m-zirconium oxide, (Cl$_{\mathrm{O}}$ + N$_{\mathrm{O}}$) complex, charge -1, spin 1/2, on the O site with 4 Zr at a mean 2.21 Å and the O site with 3 Zr at a mean 2.09 Å, about C1 symmetry, nucleus: O with 4 Zr at 2.15 to 2.28 Å, 3.75 Å from the atom with the most spin
functional: DD-PBE0 on HSE06 geometries
remark: the sign means little, as η is near 1
nuclear quadrupole coupling constant of ¹⁷O: -0.47 MHz

zinc-blende AlAs (F-43m), Be on Al's site next to Te on As's site, in its lowest form at each charge
functional: DD-r²SCAN
remark: not checked against measurements
relaxation volume of the defect with charge 0: -0.1 Å³
formation energy sensitivity to equibiaxial tensile strain in the (001) plane for the defect with charge 0, ∂E$_{form}$/∂ε: 0 meV/%
lowest slope of formation energy vs. tensile strain among defect orientations, uniaxial stress along [110], charge 0: -2 meV/%
rate of change of the formation energy with uniaxial-stress tensile strain along [110], q = 0, highest value over orientations: 2 meV/%

hydroxyl-terminated α-Al$_2$O$_3$(0001) at a bridging OH coverage of 15.3 nm⁻², Al atom (bonded to 3 O and Al of the surface) of the adsorbed product of the step O-H* + (O)2AlEt* → (O)3Al* + C2H6 (earlier: AlEt3 monomer binds at O-H and loses Et as C2H6, then the grafted group loses Et as C2H6 to another O-H), adsorption density 0.73 nm⁻²
functional: PBEsol ΔSCF on r²SCAN+rVV10 geometries
remark: not checked against measurements; the product may have lower forms
shift in Al 2p3/2 binding energy from that of Al bonded to 3 C in triethylaluminium vapour: -1.64 eV

bare (110)-oriented molybdenum surface, surface Mo atom (bonded to 10 Mo, and to O and S of the adsorbate; 0.1 Å above the adsorbate-free surface's top heavy atom; one of 2 alike) beside reacted SO2 (split into 2 × O (on Mo) and S (on Mo)), adsorption density 0.89 nm⁻²
functional: PBEsol ΔSCF on r²SCAN+rVV10 geometries
remark: other products may be lower
Mo 3d5/2 BE (vs. E$_F$, one-point calibration to experiment): 227.98 eV
Mo 3d5/2 relative binding energy (substrate line set to zero): 0.09 eV

a-SiO$_2$ (free OH termination) + 4.1 HCl(ads)/nm² in a rearranged geometry, removal of one surface atom as H2O(g), in-plane supercell area: 1.45 nm2
functional: rev-vdW-DF2//r²SCAN+rVV10
remark: not checked against measurements; a rebuilt layer, which a real surface needn't reach; an upper bound; one patch of a glass that a learned potential made
lowest removal energy found among the sites, with any ligands supplied by the surface: 0.51 eV

hydroxylated wurtzite ZnO(0001), with 5.6 bridging OH per nm², C atom (in C3H9Sn; bonded to 3 H and Sn; one of 3 alike) of the adsorbed product of the step O-H* + SnMe4 → O-SnMe3* + CH4, coverage 0.92 per nm²
functional: HSE06 ΔSCF on r²SCAN+rVV10 geometries
remark: its lab check passed, but had no case like this; the slab has an unscreened polarization field; the slab's own field lowers the top's lines by roughly 0.2 eV against the substrate's; the product may have lower forms
binding energy E$_b$ of the carbon 1s level with respect to the vacuum level of the surface without adsorbates (calibrated to one measured line): 288.42 eV

HfO$_2$(001) (monoclinic, fluorinated, bridging F: 7.6 nm⁻²), surface Hf atom (bonded to 4 O and 2 F, and to O of the adsorbate; 1.0 Å below the adsorbate-free surface's top heavy atom) beside intact adsorbed H2O, adsorption density 0.95 nm⁻²
functional: r²SCAN+rVV10
remark: one of several forms of this termination; the surface is metastable, as it has a lower form
minimum bond distance r$_{min}$(Hf–O): 1.94 angstrom
longest Hf–O bond length: 2.25 angstrom
minimum bond distance r$_{min}$(Hf–F): 2.10 angstrom
longest Hf–F bond length: 2.16 angstrom
Hf–O(ads) bond length: 2.26 angstrom

rutile tin(IV) oxide, Mn$_{\mathrm{Sn}}$, charge -1, spin 2, about C2h symmetry, nucleus: Mn with 6 O at 1.95 to 2.12 Å, part of the defect and with the most spin
functional: HSE06
remark: transition-metal guests' couplings missed their lab check; the orbital term is left out, and may be large
⁵⁵Mn principal hyperfine coupling constant of smallest magnitude: -95.0 MHz
intermediate-magnitude principal value of the ⁵⁵Mn hyperfine tensor: -139 MHz
A(⁵⁵Mn) principal value of largest magnitude: -211 MHz
core-polarization (CP) term of the ⁵⁵Mn isotropic HFCC: -248 MHz

Si$_3$H$_8$ on Si-terminated tetragonal MoSi$_2$(112) in the presence of preadsorbed iodine (5.6 × 10¹⁴ atoms/cm²), periodic surface cell of 1.24 square nanometres
functional: r²SCAN+rVV10//rev-vdW-DF2
remark: the same calculation in rev-vdW-DF2 missed its lab check on clean surfaces; the surface itself rearranges; the search may have missed a lower arrangement of the layer
adsorbate binding energy (negative = attractive): -0.46 eV
ΔΔE_ads vs. clean surface (positive = weaker binding): 0.07 eV

low-density a-InGaZnO$_4$ model with ρ = 5.24 g·cm⁻³, Zn atom (bonded to 5 O; 3.93 Å from the defect) at an O vacancy with one H 2.6 Å away (charge -1; as H on metal; the missing O was bonded to 2 In and 2 Zn; the metals nearest to the vacant site are In at 1.6 Å, In at 2.0 Å, Zn at 2.2 Å, Zn at 2.3 Å and Ga at 3.4 Å)
functional: r2SCAN
remark: such values missed their lab check; a learned potential made the glass; metals trap two of the electrons, and in HSE06 such forms are almost never as stable as charge +1
zinc-67 quadrupolar coupling C_Q: 13.4 MHz
EFG asymmetry parameter η: 0.71

the reaction AlCpI2* → AlCpI* + I* on Al/Cu-terminated θ-CuAl2(101)
functional: r²SCAN+rVV10//rev-vdW-DF2
remark: this method puts whole depositions too far uphill
ΔE$_r$ (each adsorbed species calculated separately): -0.07 eV

the reaction SiH2Cl2* → SiH2Cl* + Cl* on Ni/Si-terminated NiSi(111) precovered with 1.3 iPr-amd per nm², 1.54 nm² cell, iPr-amd: N,N'-diisopropylacetamidinate
functional: r²SCAN+rVV10//rev-vdW-DF2
remark: not checked against measurements
ΔE$_r$ (each adsorbed species calculated separately): -1.38 eV

gaseous CoCl2(py), name: dichloro(pyridine)cobalt
functional: G0W0@ωB97X-D3(BJ)//ωB97X-D3(BJ)
remark: not checked against measurements
E$_B$ of occupied level 31 (numbered from the HOMO, degenerate levels grouped): 17.4 eV
E$_B$ of occupied level 32 (numbered from the HOMO, degenerate levels grouped): 18.9 eV
E$_B$ of occupied level 33 (numbered from the HOMO, degenerate levels grouped): 21.7 eV
E$_B$ of occupied level 34 (numbered from the HOMO, degenerate levels grouped): 23.5 eV
E$_B$ of occupied level 35 (numbered from the HOMO, degenerate levels grouped): 25.4 eV
E$_B$ of occupied level 36 (numbered from the HOMO, degenerate levels grouped): 26.4 eV

Ga at the Ru(0001)/O-terminated α-quartz SiO$_2$(0001) coincidence interface, minimum-energy site, areal solute density 1/0.82 nm⁻², commensurate 13:4 surface cells, θ = 13.9°, ε(SiO$_2$) = -0.9%, -0.9%
functional: r2SCAN
remark: an idealized interface, with no sites tried inside the SiO2
closest Ga-O separation at the solute atom: 1.83 angstrom
closest Ga-Ru separation at the solute atom: 2.50 angstrom
Bader partial charge of the Ga impurity atom: 1.41 e
gallium solute atomic volume from Voronoi analysis: 11.3 Å³

amorphous multicomponent oxide with In, Ga and Zn cations in a mole ratio of 1:1:2, O atom (bonded to 1 Ga and 3 Zn; 3.41 Å from the defect) at interstitial H (charge -1; as a hydroxyl; nearest metals Zn at 2.5 Å, Ga at 2.5 Å, Zn at 2.6 Å, Ga at 2.7 Å and Zn at 2.8 Å)
functional: r2SCAN
remark: such values missed their lab check; a learned potential made the glass; metals trap two of the electrons, and in HSE06 such forms are almost never as stable as charge +1; includes a lasting rearrangement of the glass
C_Q(¹⁷O): 3.00 MHz
EFG asymmetry parameter η: 0.81

3C-carborundum (F$\bar{4}$3m, cubic), (Sn$_{\mathrm{Si}}$ + V$_{\mathrm{Si}}$) complex, in the energetically most favorable arrangement on its migration route
functional: PBEsol
remark: not checked against measurements
algebraically smallest eigenvalue of P$_{ij}$, the elastic dipole tensor, in the +1 charge state with E$_F$ at the valence-band edge (positive if the crystal expands): -17.1 eV
intermediate principal value of the elastic dipole tensor (positive = expansive) for charge state +1, Fermi level at the VBM: -6.7 eV
P$_{max}$(q = +1, E$_F$ = E$_{VBM}$), largest eigenvalue of the elastic dipole tensor (positive = expansion): 13.7 eV

the gas-phase protolysis GeCl3OCH3 + CH3OH → GeCl2(OCH3)2 + HCl
functional: transition-state theory with Eckart tunneling on PBE0-D3(BJ)//ωB97X-D3(BJ)
remark: the same calculation in ωB97M-V missed its lab check on rates
log10 of the high-pressure-limit rate constant (cm³ molecule⁻¹ s⁻¹) at 100 °C: -23.3
log10 of the high-pressure-limit rate constant (cm³ molecule⁻¹ s⁻¹) at 200 °C: -21.6
log10 of the high-pressure-limit rate constant (cm³ molecule⁻¹ s⁻¹) at 300 °C: -20.4
log10 of the high-pressure-limit rate constant (cm³ molecule⁻¹ s⁻¹) at 400 °C: -19.6

zinc-blende InP (F-43m), In on P's site, net spin 2 μB at charge +2 and 3 μB at charge +1
functional: r2SCAN
remark: the spin is unsure; such values missed their lab check
accepting-mode phonon energy ħΩ for charge state +2, along the +2/+1 configuration coordinate: 10 meV
Franck–Condon shift d$_{FC}$ in charge state +1, from the geometry of charge state +2: 0.27 eV
HR factor, q = +1, starting at the q = +2 geometry: 17
accepting-mode phonon energy ħΩ for charge state +1, along the +2/+1 configuration coordinate: 15 meV
full width at half maximum of the emission band at 0 K for electron capture at charge +2: 0.17 eV

glassy Ga$_2$O$_3$, Ga atom (bonded to 5 O; 2.93 Å from the defect) at interstitial H (charge -1; as H on metal; nearest metals Ga at 1.6 Å, Ga at 1.8 Å, Ga at 2.8 Å, Ga at 2.9 Å and Ga at 3.0 Å)
functional: HSE06 on r²SCAN geometries
remark: such values missed their lab check; a learned potential made the glass; usually not the lowest form at this charge
C_Q (e²qQ/h) of ⁷¹Ga: 29.1 MHz

splitting of Mo(PF$_3$)* into Mo* and PF$_3$* on the Mo/N-terminated (001) facet of β-Mo$_2$N
functional: rev-vdW-DF2
remark: this method missed its lab check; further bonds break past the saddle; the top lies below the separated reactants or products
activation energy from the adsorbed reactant: 0.17 eV

tungsten(IV) selenide, Se primary knock-on atom (PKA), 2H polytype, coordinated by 3 W, 150-atom supercell, T = 0 K, r2SCAN+rVV10 lattice parameters, recoil direction about 3° from [000$\bar{1}$] and 128° from the direction to a bonded neighbor, impact parameter 0.2 Å with the W atom 4.9 Å ahead
functional: r²SCAN molecular dynamics
maximum excursion d$_{max}$ of the primary knock-on atom (PKA) following a recoil of 51.4 eV: 3.53 angstrom

amorphous multicomponent oxide with In, Ga and Zn cations in a mole ratio of 1:3:6, In atom (bonded to 6 O; to 5 O without the defect; 2.75 Å from the defect) at interstitial H (charge -1; as a hydroxyl; nearest metals Zn at 2.3 Å, Zn at 2.3 Å, Zn at 2.6 Å, Zn at 2.7 Å and In at 2.8 Å)
functional: r2SCAN
remark: not checked against measurements; a learned potential made the glass; metals trap two of the electrons, and in HSE06 such forms are almost never as stable as charge +1; without the cell's charged background, about 0.2 eV higher per unit of positive charge; with the core hole its sign may differ
initial-state indium 1s core-electron binding energy minus its mean value in the film without defects: -0.63 eV
In 1s binding energy shift in the initial-state approximation, relative to the same atom without the defect: -0.59 eV

β-Ga$_2$O$_3$ (space group C2/m) doped with 6.3×10²⁰ cm⁻³ B substituting for 1.67% of the Ga, periodically repeated neutral dopants, site with 4 O neighbors and point symmetry m, r2SCAN lattice constants of the pristine host, no SOC
functional: TASK on r²SCAN geometries
remark: not checked against measurements; another form is close in energy, and other methods may prefer it
calculated ⟨E⟩ − E$_v$ of the impurity band in the bandgap: 0.20 eV
calculated lower edge of the in-gap impurity band relative to the VBM: 0.18 eV
calculated upper edge of the in-gap impurity band relative to the VBM: 0.21 eV
occupancy of the in-gap impurity band: 100 %
in-gap IB weight on B: 0.0 %
total projected weight of the in-gap impurity states on B's neighbors: 57 %

the reaction Rh(acac)(CO)2* → Rh(acac)(CO)* + CO* on Rh(211) precovered with 7.9 O per nm², 1.78 nm² cell, acac: acetylacetonate
functional: optB88-vdW//rev-vdW-DF2
remark: the same calculation in rev-vdW-DF2 missed its lab check on clean surfaces' barriers; the surface itself rearranges
activation energy from the adsorbed reactant: 1.07 eV

gas-phase dissociation TeMe(NHtBu)⁻ → Te(NHtBu) + CH3⁻
functional: ωB97M-V//ωB97X-D3(BJ)
remark: not checked against measurements
reaction energy for dissociation at 0 K: 2.13 eV

the aqueous cleavage of the Si-Si bond of SiH2(SiH3)-SiH3 (a cluster model of silicon) by OH⁻, no further explicit waters, etchant at 1 mol/L, associative path
functional: ωB97M-V/SMD//B3LYP-D4
remark: this method missed its lab check; the change with temperature is unreliable; with so few waters the barrier may be far off
ΔG‡(80 °C, largest rise from reactants or any earlier minimum): 33.8 kJ mol⁻¹
log10 of the Eyring rate constant per bond (s⁻¹) at 80 °C and 1 M etchant: 7.9

Cd-doped SiGe (F-43m, 3.7×10²⁰ cm⁻³, 1.56% of Ge sites substituted), ordered alloy, neutral dopants in a periodic supercell, undoped r2SCAN lattice parameters, without SOC
functional: LAK on r²SCAN geometries
remark: not checked against measurements; its carriers are neither clearly free nor bound; the valence band edge is ill-defined
calculated minority-spin in-gap impurity band centroid above the valence band edge: 0.20 eV
calculated onset of the impurity band in the gap (minority spin, VBM set to zero): 0.03 eV
calculated upper limit of the minority-spin band of impurity gap states above the valence-band maximum (VBM): 0.38 eV
in-gap impurity band (IB) occupancy for minority spin: 19 %
fraction of the minority-spin in-gap impurity band localized on Cd: 16 %
combined contribution of the sites adjacent to the Cd dopant to the spin-minority defect band in the gap: 25 %

iridium (Fm$\bar{3}$m, cubic), A-step kink (close-packed edge, square microfacet) on (111) terraces, non-reconstructed (9 7 13) vicinal slab, 6.8 Å kink separation, 9.1 Å terrace width, mean for 9-coordinate iridium atoms counting bonds up to 3.25 Å
functional: PBEsol
displacement u$_⊥$ from the bulk lattice site (normal to the vicinal plane, positive outwards): -0.07 angstrom
average bond length change relative to bulk: -1.1 %
ε$_d$ − E$_F$ (occupied states only): -3.24 eV

one Au adatom on the Cu(111) surface biaxially compressed by 3%
functional: r²SCAN+rVV10
remark: not checked against measurements
minimum activation energy for surface diffusion by hopping: 0.040 eV

reaction of the HF$_2$⁻ anion with Zr(OH)$_3$–OZr(OH)$_3$ (model compound for ZrO$_2$) that cleaves the Zr–O linkage in water, pathway with the entering group first bound to the metal, at 1 M etchant with 3 more explicit waters
functional: ωB97M-V/SMD//B3LYP-D4
remark: this method missed its lab check; includes the metal's uptake of water; the metal may hold too few waters; forms with a further bridge, which can be much lower, were left out
ΔG of the reactant complex vs. separated reactants (25 °C): -58.3 kJ mol⁻¹
relative Gibbs energy of TS1 (Zr-F formation, 25 °C, separated reactants taken as zero): -43.3 kJ mol⁻¹
ΔG(INT1) at 25 °C relative to separated reactants (scissile bond intact, incoming non-water ligand coordinated to the metal): -118.1 kJ mol⁻¹
G(TS2) − ΣG(isolated reactants) for the Zr–F bond-forming step at 25 °C: -84.6 kJ mol⁻¹
Gibbs energy of the 2nd intermediate with respect to the infinitely separated reactants at 25 °C (bond retained, new group other than water coordinated to the metal): -155.7 kJ mol⁻¹
Gibbs energy of the third transition state relative to the separated reactants (Zr-O forms and Zr-O breaks, 25 °C): -106.3 kJ/mol

amorphous multicomponent oxide with In, Ga and Zn cations in a mole ratio of 1:3:2, Ga atom (bonded to 4 O; 3.62 Å from the defect) at an O vacancy holding one H (charge +1; as H on metal; the missing O was bonded to 2 Ga and 2 Zn; nearest metals Zn at 1.7 Å, Ga at 1.9 Å, Ga at 2.3 Å, Zn at 2.4 Å and Ga at 3.4 Å)
functional: r2SCAN
remark: such values missed their lab check; a learned potential made the glass
C_Q (e²qQ/h) of ⁷¹Ga: 7.8 MHz
EFG asymmetry parameter η: 0.73

elemental silicon, (Ge$_{\mathrm{Si}}$ + Se$_{\mathrm{Si}}$) complex, total magnetization (μB): 1 for q = +1, 0 for q = 0
functional: HSE06
remark: such values missed their lab check
Franck–Condon shift d$_{FC}$ in charge state +1, from the geometry of charge state 0: 0.02 eV
HR factor, q = +1, starting at the q = 0 geometry: 0.54
accepting-mode phonon energy ħΩ for charge state +1, along the +1/0 configuration coordinate: 35 meV
Franck–Condon shift d$_{FC}$ in charge state 0, from the geometry of charge state +1: 0.02 eV
HR factor, q = 0, starting at the q = +1 geometry: 0.53
accepting-mode phonon energy ħΩ for charge state 0, along the +1/0 configuration coordinate: 34 meV